First-principles data

[transition-state theory on RPBE] isolated Ti adatom on Ni(111) under 1.5% biaxial tensile strain (remark: not checked against measurements): surface-diffusion hop rate per path, lowest-barrier direction, 25 °C = 2e+10 s⁻¹, surface-diffusion hop rate per path, lowest-barrier direction, 100 °C = 5.5e+10 s⁻¹
[harmonic transition-state theory on rev-vdW-DF2] reaction Al(N(CH3)2)2(Me-amd)* → Al(N(CH3)2)2* + Me-amd* on Al-terminated Ni2Al3(10-11), Me-amd: N,N'-dimethylacetamidinate (remark: this method missed its lab check on barriers; the barrier may be far too high, as the path may not begin at the reactant's lowest pose; no saddle, as the path falls straight to the products): decadic logarithm of the forward rate coefficient in s⁻¹ at 200 °C = 8.5, decadic logarithm of the forward rate coefficient in s⁻¹ at 300 °C = 9.4, decadic logarithm of the forward rate coefficient in s⁻¹ at 400 °C = 10.1, log10 of the reverse rate constant in s⁻¹ at 300 °C, per site at unit coverages = 4.8, log10 of the probability of reaction per surface impingement from the gas at 300 °C = 0.0
[HSE06 hybrid DFT] germanium, gallium-sulfur pair (Ga_Ge–S_Ge), spin-polarized, total moment 1 μB at charge state 0 and 0 μB at charge state -1 (remark: it has rearranged away from the named sites; one vibration describes it poorly; such barriers missed their lab check, and real ones can be far lower): classical thermal barrier for electron capture from the 1D configuration-coordinate model, starting charge state 0 = 0.07 eV
[TASK on r²SCAN geometries] mercury-doped InAs (F-43m) with a dopant concentration of 5.6×10²⁰ atoms/cm³ (3.12% of the indium replaced), periodic doping, neutral charge state, lattice vectors held at pristine r2SCAN+rVV10 values, SOC off (remark: the same calculation in HSE06 missed its lab check): shift of the absorption edge to higher energy = 0.270 eV, hole Drude effective mass = 0.460 m_e, bare plasma frequency ωp = 1.29 eV
[GGA-PBEsol] Al_4 on clean Si(100)-p(2×2) with buckled dimers, putative global minimum, unreacted with the surface (remark: the same calculation in r2SCAN+rVV10 missed its lab check): −E_form per atom of the adsorbed cluster, relative to isolated adatoms (positive = stable) = 0.48 eV, single-atom removal energy, referenced to an isolated adatom on the surface = 0.53 eV, energy per atom relative to the bulk metal = -0.03 eV, E_2 + E_2 − EN (adsorbed clusters, N the total number of atoms) = 0.29 eV
[RPBE] diffusion of the interstitial H along the Σ5 (310)[001] symmetric tilt grain boundary in θ-CuAl2 (remark: not checked against measurements): migration barrier along [001] = 0.11 eV, migration barrier along [1-30] = 0.54 eV, minimum migration barrier over directions, relative to the bulk value = -0.01 eV, migration barrier in the easiest direction minus the bulk's, plus the segregation energy = 0.02 eV
[r²SCAN on HSE06 geometries] aluminium nitride, zirconium-vacancy pair (Zr_Al–V_Al), charge +1, spin 3/2, about Cs symmetry, nucleus: N with 3 Al at 1.87 to 1.89 Å, with the most spin, mean of 2 alike (remark: the ground state is unsure; in a test radical the isotropic part was over 25% off the all-electron value): ¹⁴N isotropic hyperfine coupling constant = 16.9 MHz, ¹⁴N dipolar HFCC A_dip (A∥ = A_iso + 2A_dip) = 12.3 MHz
[RPBE on r²SCAN geometries] cubic OsAl in Pm-3m, cubic, vacancy-mediated titanium diffusion, from substitutional Ti on the Os sublattice plus an Os vacancy, the most stable pair having Ti on an Al site (remark: the same calculation in r2SCAN missed its lab check; an upper bound): extrinsic diffusion activation energy (fixed vacancy concentration) = 2.55 eV
[r²SCAN+rVV10] low-cristobalite SiO2(101) carrying 4.9 single (Q³) SiOH groups per 100 Å², reaction O-H* + Ge(OEt)4 → O-Ge(OEt)3* + EtOH (first ligand exchange), 1.63 nm² supercell: theoretical energy gap of the unreacted thin slab including surface states = 6.71 eV, theoretical band gap Eg of the thin slab with surface states at the transition-state geometry = 5.36 eV, theoretical E_gap (thin slab, incl. surface states, after reaction, any gas product removed) = 5.88 eV
[rev-vdW-DF2 with HSE06 band edges] rock-salt lead(II) selenide in Fm-3m, cubic, interstitial lithium atom, each chemical potential set to the energy per atom of the pure element (remark: a lower state may be missing; not checked against measurements): defect formation enthalpy with the Fermi energy at midgap = -0.82 eV, defect charge state q (EF at midgap) = 1 e
[r2SCAN meta-GGA] cubic indium(III) phosphide in F-43m, cubic, S on P's site at the P core of the Lomer edge dislocation, Burgers vector 1/2⟨110⟩, line along ⟨110⟩, glide plane (001), core structure: 5/7 ring, one defect per 16.7 Å of line (remark: this method missed its lab check in Si; includes the potential of a charged line, which depends on the cell; the crystal between the cell's cores is strongly sheared): binding energy to the dislocation in charge state +1 (positive = attractive) = 0.20 eV
[optB88-vdW on rev-vdW-DF2 geometries] bare Al(111) substrate, ordered monolayer of the thiol C11H25NS (R-SH → RS* + ½ H2, R = 11-aminoundecyl), 3.63 × 10¹⁴ molecules/cm², 1 per cell (remark: not checked against measurements; noisy by about 0.05 eV): work function of the unfunctionalized surface = 4.23 eV
[PBEsol ΔSCF on r²SCAN+rVV10 geometries] adsorbate-free Ti(0001), S atom (in C2H5S; bonded to C, and to 4 Ti of the surface) of reacted EtSH (split into C2H5S (on Ti) and H (on Ti)), areal coverage of 0.84 per square nanometer (remark: its lab check passed, but had no case like this; other products may be lower): S 2p3/2 binding energy (referenced to the Fermi level, calibrated to one measured line) = 162.80 eV
[r²SCAN on r²SCAN+rVV10 geometries] bare (110) face of InAs, Cl atom (bonded to In of the surface) of the adsorbed product of the step TiCl4 → TiCl3* + Cl*, areal coverage of 0.64 per square nanometer (remark: the product may have lower forms): ground-state Bader charge of Cl = -0.63 e, final-state Bader charge of Cl, including the core-hole charge = 0.05 e, adsorbate Bader electron gain in the core-hole state (overstates charge transfer) = 0.25
[r²SCAN ΔSCF] amorphous HfO2 between Pt(111) electrodes, added O atom (bonded to 4 Pt at 2.00 to 2.07 Å; 2.9 Å into the electrode from the electrode's outer plane) at interstitial O (2.9 Å into the electrode from the electrode's outer plane) in a stack (remark: atoms' shifts narrowly missed their lab check; one small model of the interface; the stack has a lower, rebuilt form; includes a wider rearrangement of the stack; the shift's zero is unsure by a few tenths of an eV; includes this model's interface dipole): O 1s core-level shift (CLS) referenced to the average binding energy 3 to 5.5 Å from the metal in amorphous HfO2 with the defect absent = 1.33 eV
[r2SCAN meta-GGA] AlN, layered hexagonal, buckling suppressed by constraint, Si dopant on 6.25% and compensating V_cation on 2.08% of cation sites, epitaxial constraint: wurtzite-phase (0001), biaxial strain 0%, single quasirandom configuration, Al44Si3N48 (remark: not checked against measurements): lattice parameter a = 3.098 Å, unit-cell dimension along the c axis = 4.440 Å
[r²SCAN with HSE06 band edges] cubic scandium(III) oxide in Ia-3, cubic, phosphorus-on-oxygen substitution (remark: an unsure finite-size correction; the host's gap may be too narrow; this method missed its lab check): trap level Et − Ev (5+/7+) = 1.11 eV, trap depth Ec − Et (5+/7+) = 4.58 eV
[r2SCAN meta-GGA] amorphous In-Ga-Zn oxide (In:Ga:Zn = 1:4:1), Ga atom (bonded to 5 O; 3.58 Å from the defect) at an O vacancy holding two H (charge 0; as two H on metals; the missing O was bonded to 1 In, 1 Ga and 1 Zn; nearest metals Ga at 1.7 Å, Zn at 2.1 Å, In at 2.3 Å, Ga at 3.3 Å and Ga at 3.7 Å) (remark: such values missed their lab check; a learned potential made the glass): ⁷¹Ga quadrupolar coupling constant C_Q = 14.9 MHz, η (EFG) = 0.56
[r²SCAN+rVV10] one HF molecule on free-standing monolayer h-BN with a pyrene-shaped 16-atom pore (four fused rings) whose 10 edge atoms are each terminated by one H, relaxed defect asymmetric between its two sides, one designated the upper: zero-point energy correction at the permeation transition state relative to the free gas = 0.028 eV
[r2SCAN meta-GGA] unterminated amorphous Al2O3, one impact of a neutral 15 eV Ar atom, θ = 0°, impact point 0.1 Å from the topmost atom, O, trajectory 0.10 Å from top-level O and 1.49 Å from Al lying 0.5 Å beneath the top, T = 0 K (remark: not checked against measurements; one trajectory, not a mean; a learned potential made the glass): reaction energy for initial slab + free projectile → relaxed slab + outgoing species at rest = 1.88 eV
[RPBE on r²SCAN geometries] cubic ScAl in Pm-3m, cubic, vacancy-mediated iridium diffusion, on the Al sublattice, in a pair with one Al vacancy (remark: not checked against measurements; the whole cell distorts, so it may depend on the cell's size; an upper bound; activation energies built on it missed their lab check): 3D migration barrier = 2.53 eV, maximum saddle-point energy of the dopant-moving jumps, with the lowest dopant–vacancy pair as zero = 2.34 eV
[rev-vdW-DF2] amorphous InGaZnO4 with 6.9 OH per nm², band of the Hf-O stretch of O bonded to Hf and two Zn (mixed with the symmetric Zn-O stretch of O bonded to Hf and two Zn; one mode per cell) at the reacting site before the step O-HfCl3* + H2O → O-HfCl2(OH)* + HCl (earlier: HfCl4 binds at O-H and loses Cl as HCl), 1.2 nm² cell (remark: one small patch, and a learned potential made the glass; other bonds also changed, which the equation doesn't show): average length of the stretching bonds = 1.938 Å
[rev-vdW-DF2//r²SCAN+rVV10] SiMe4 adsorbed on fluorinated anatase TiO2(101), with 5.2 terminal F and 5.2 bridging F per nm², undissociated, 0.86 molecules/nm² (remark: not checked against measurements): electronic adsorption energy ΔE_ads, exothermic negative = -0.29 eV
[r²SCAN ΔSCF on HSE06 geometries] SiO2 on the {0001} faces of 4H-SiC (structural model 4), added F atom (bonded to 1 Si at 1.78 Å; 0.6 Å into the amorphous SiO2 from the interface at the Si face (0001) of 4H-SiC) at a regular C-C bond with added 2 F (charge -2; 0.2 Å into the amorphous SiO2 from the interface at the Si face (0001) of 4H-SiC) in a stack (remark: atoms' shifts narrowly missed their lab check; one small model of the interface; the passivant doesn't stay bonded at the defect): F 1s CEBE (zero at EV of 4H-SiC, scale calibrated to one measured line) = 682.36 eV
[r²SCAN+rVV10//rev-vdW-DF2] CH2CHNCH2* → CH2CHNCH* + H* on the Al-terminated NiAl(100) surface (remark: the same calculation in rev-vdW-DF2 missed its lab check): activation barrier relative to the adsorbed reactant = 1.10 eV, TS energy vs. gas-phase reactant = -2.57 eV
[r²SCAN+rVV10] cluster of 3 Bi atoms on a single layer of 1T-PtSe2, lowest-energy 2D structure, lying flat: shortest Bi-Bi internuclear distance in the cluster = 2.89 Å, d_min to surface Se = 2.91 Å, net atomic charge summed over the cluster, Bader method = 0.50 e, cluster net spin magnetic moment from Hirshfeld analysis = 0.2 Bohr magnetons, cluster/support interaction energy with the isolated cluster kept at its adsorbed geometry (positive for attraction) = 1.05 eV
[r2SCAN meta-GGA] Pd at the Mo(110)/β-Si3N4(0001) coincidence interface, 1 solute per 1.05 nm², 15:2 surface unit cell match, twist angle 19.5°, Si3N4 strain 3.6% and 1.5% (remark: this method missed its lab check; an idealized interface, with no sites tried inside the Si3N4; the fracture surfaces are metastable; the parted face has a broken bond, near which the guest sits; includes a transfer of charge that parted faces wouldn't have): ΔW_sep per solute atom (Rice-Wang), solute on the Si3N4 fracture surface, negative for embrittlement = 0.43 eV, shift in the work of separation per unit interface area due to segregation, for cleavage leaving the solute on Si3N4 = 0.07 J m⁻²
[r2SCAN meta-GGA] a-GaZnO (Ga:Zn = 1:1), Ga atom (bonded to 4 O; 3.85 Å from the defect) at interstitial H (charge -1; as a hydroxyl; nearest metals Zn at 2.4 Å, Zn at 2.5 Å, Ga at 2.6 Å, Zn at 2.7 Å and Ga at 2.9 Å) (remark: such values missed their lab check; a learned potential made the glass; metals trap two of the electrons): ⁷¹Ga quadrupolar coupling constant C_Q = 14.0 MHz, η (EFG) = 0.53
[r2SCAN meta-GGA] Mo at the Σ27 (115)[1-10] symmetric tilt grain boundary in fcc Cu, substituting on the most open Cu site, one solute atom per 1.00 nm² (remark: this method missed its lab check): energy of the segregated solute minus that of the solute on a substitutional site in bulk Cu = -0.46 eV
[rev-vdW-DF2] Al(CH3)3 adsorbed on Al/Co-terminated CoAl(110) precovered with 6.6 CH3 per nm², 0.91 nm² cell (remark: this method missed its lab check on clean surfaces; an adsorbed state may be short-lived; it may split as it lands; it binds differently on the clean surface): coverage-induced change in adsorption energy from the clean surface (positive if weaker) = 0.79 eV
[PBEsol ΔSCF on r²SCAN+rVV10 geometries] pristine NiSi(010) in the Pnma setting with b as the smallest lattice parameter, surface Ni atom (bonded to 6 Si, and to Hf of the adsorbate; 1.4 Å below the adsorbate-free surface's top heavy atom; one of 2 alike) beside intact adsorbed HfI4, areal coverage of 0.89 per square nanometer (remark: its lab check passed, but had no case like this; the thin slab distorts; the surface is metastable, as it has a lower form; partly dissociated, with a bond stretched by over 18%; its calibration, in a metal, may not carry over; at best metastable, as a reacted form is lower): Ni 2p3/2 binding energy (referenced to the Fermi level, calibrated to one measured line) = 853.28 eV
[B3LYP-D4/C-PCM] aqueous cleavage of the Si-O bond of the silicon oxynitride cluster model Si(NH2)(OH)2-OSiH3 by F⁻ with NH4⁺, 3 more waters included explicitly, 1 mol dm⁻³ etchant with its components already associated, proceeds associatively (remark: this method missed its lab check): free-energy increase ΔG at 25 °C between the two states identified by ωB97M-V as setting the barrier = 67.4 kJ mol⁻¹